Calculated properties

- hcp Ru (11-23)[1-100] symmetrical tilt grain boundary containing Zn, 1.21 solute atoms per nm²: RPBE (remark: the same calculation in r2SCAN missed its lab check) segregation energy from its most stable site in bulk Ru (negative if bound) (most stable site) -0.90 eV